First-principles data

We ran r2SCAN meta-GGA on C on Ge's site next to Sb on Ge's site in diamond-cubic Ge (Fd-3m) (at the measured lattice, charge +1, C3v symmetry, local vibrational mode: the highest of 2, 2-fold degenerate) and found that its mode kinetic energy fraction on the defect C is 0.94.

When a C-on-Si antisite neighboring interstitial H in 3C-SiC (3C polytype, charge 0, C3v symmetry, local vibrational mode: the 2nd highest of 5, a bend or wag of H across its bond to C, 2-fold degenerate) is calculated with r2SCAN meta-GGA (remark: may lie within the host's longitudinal optical band), the mode kinetic energy fraction on the defect H is 0.56, the kinetic energy distribution (KED) fraction for one carbon atom 1.10 Å from the defect's hydrogen is 0.28 and the mode kinetic energy fraction on the defect C is 0.03.

When Al on Ga's site next to interstitial Be in wurtzite GaN (P63mc) (charge +2, Cs symmetry, local vibrational mode: the 6th highest of 10 found about its light atoms, in a phonon gap) is calculated with r2SCAN meta-GGA (remark: further local modes may be missing), the mode kinetic energy fraction on the defect Be is 0.31, the kinetic energy distribution (KED) fraction for the more strongly contributing of 2 N atoms located 1.67 Å from the defect Be is 0.28, the fraction of the mode's kinetic energy on an N atom 1.67 Å from the defect's Be (smaller fraction of 2 such atoms) is 0.09, the normalized kinetic energy distribution (KED) weight in the mode for a neighboring N atom 1.68 Å away from the defect's Be is 0.09, the kinetic energy fraction of the mode localized on the larger contributor of the 2 Ga neighbors at 2.26 Å from the defect Be is 0.05 and the lesser of the fractional contributions to the mode kinetic energy from the 2 Ga neighbours 2.26 Å away from the Be of the defect is 0.04.

We ran r2SCAN meta-GGA on Ge at the In position neighboring Si at the In position in c-In2O3 (charge +2, C1 symmetry, local vibrational mode: the 3rd highest of 5 found about its light atoms) and found that its mode kinetic energy fraction on the defect Si is 0.46, its kinetic energy distribution (KED) fraction for the more strongly contributing of 2 O atoms located 1.70 Å from the defect Si is 0.26, its fraction of the mode's kinetic energy on an O atom 1.70 Å from the defect's Si (smaller fraction of 2 such atoms) is 0.13, its normalized kinetic energy distribution (KED) weight in the mode for a neighboring O atom 1.69 Å away from the defect's Si is 0.03, its fractional contribution to the mode kinetic energy from an O atom in the neighbourhood of the defect is 0.02 and its angle between ⟨110⟩ and the displacement of the defect Si atom is 14 °.

When Sc at the Al position neighboring a N self-interstitial in AlN (charge +2, C1 but nearly Cs symmetry, local vibrational mode: the only one, mainly a stretch of N-N) is calculated with r2SCAN meta-GGA, the mode kinetic energy fraction on the defect N is 0.50, the squared amplitude of the normalized mass-weighted eigenvector on one N atom at a distance of 1.19 Å from the defect N is 0.49 and the angle of the mode eigenvector to the crystallographic c axis at the defect's nitrogen atom is 90 °.

We ran r2SCAN meta-GGA on Be on In's site next to O on P's site in zinc-blende InP (F-43m) (charge 0, C3v symmetry, local vibrational mode: the 4th highest of 8, mostly of atoms other than the defect's Be and O) (remark: may lie within the host's longitudinal optical band) and found that its squared amplitude of the normalized mass-weighted eigenvector on a P atom 2.17 Å from the defect Be, largest of 3 such values is 0.17, its fraction of the mode's kinetic energy on a P atom 2.17 Å from the defect's Be atom (2nd largest fraction among 3 such atoms) is 0.17, its kinetic energy fraction of the mode localised on the 3rd largest contributor of the 3 P neighbours at 2.17 Å from the defect Be is 0.17 and its mode kinetic energy fraction on the defect Be is 0.03.

When C at the Al position neighboring Y at the Al position in corundum (Al2O3) (charge -1, C1 symmetry, local vibrational mode: the 2nd highest of 2 found about its light atoms) is calculated with r2SCAN meta-GGA (remark: the structure may be metastable in r2SCAN; may lie within the host's longitudinal optical band), the mode kinetic energy fraction on the defect C is 0.44, the normalized kinetic energy distribution (KED) weight in the mode for a neighboring O atom 1.52 Å away from the defect's C is 0.06, the normalized kinetic energy distribution (KED) weight in the mode for a neighboring O atom 1.49 Å away from the defect's C is 0.04, the normalized kinetic energy distribution (KED) weight in the mode for a neighboring O atom 1.46 Å away from the defect's C is 0.04 and the angle of the mode eigenvector to the crystallographic c axis at the defect's carbon atom is 72 °.

When Re at the Mo position neighboring interstitial H in molybdenite (MoS2) (P63/mmc, No. 194) (2H polytype, at the measured lattice, charge 0, Cs symmetry, local vibrational mode: the 3rd highest of 3, a bend or wag of H across its bond to S) is calculated with r2SCAN meta-GGA, the mode kinetic energy fraction on the defect H is 0.97, the normalized kinetic energy distribution (KED) weight in the mode for a neighboring S atom 1.39 Å away from the defect's H is 0.02 and the angle of the mode eigenvector to the crystallographic c axis at the defect's hydrogen atom is 88 °.

When Zr on Hf's site next to interstitial H in HfO2 (Pca21) (charge -1, C1 symmetry, local vibrational mode: the 3rd highest of 3) is calculated with r2SCAN meta-GGA, the mode kinetic energy fraction on the defect H is 0.89, the normalized kinetic energy distribution (KED) weight in the mode for a neighboring O atom 2.13 Å away from the defect's H is 0.04 and the normalized kinetic energy distribution (KED) weight in the mode for a neighboring O atom 2.29 Å away from the defect's H is 0.03.

We ran r2SCAN meta-GGA on Hf at the Ge position neighboring Si at the Ge position in alpha-quartz GeO2 (P3121, No. 152) (charge 0, C1 symmetry, local vibrational mode: the 7th highest of 9, in a phonon gap) and found that its mode kinetic energy fraction on the smaller contributor of 2 nearby Ge atoms is 0.03.

When O at the As position in AlAs (charge +1, C3v symmetry, local vibrational mode: the 2nd highest of 5) is calculated with r2SCAN meta-GGA (remark: the structure may be metastable in r2SCAN; may lie within the host's longitudinal optical band), the highest single-atom kinetic energy fraction of the mode among 3 Al neighbors at 1.94 Å from the defect O atom is 0.20, the proportion of the vibrational mode's kinetic energy carried by an Al neighbour 1.94 Å away from the O of the defect (2nd greatest share of 3 such neighbours) is 0.20, the mode kinetic energy fraction on the defect O is 0.19 and the proportion of the vibrational mode's kinetic energy carried by an Al neighbour 1.94 Å away from the O of the defect (3rd greatest share of 3 such neighbours) is 0.19.

We ran r2SCAN meta-GGA on Al at the Y position neighboring Al at the Y position in C-type Y2O3 (charge 0, C1 symmetry, local vibrational mode: the 3rd highest of 3, mostly of atoms other than the defect's Al and Al) (remark: the structure may be metastable in r2SCAN; may lie within the host's longitudinal optical band) and found that its fraction of the mode's kinetic energy on an O atom 1.85 Å from the defect's Al (smaller fraction of 2 such atoms) is 0.04, its normalized kinetic energy distribution (KED) weight in the mode for a neighboring O atom 1.99 Å away from the defect's Al is 0.03 and its modal KE fraction on the defect Al with the smaller d_min(Al–O) is 0.02.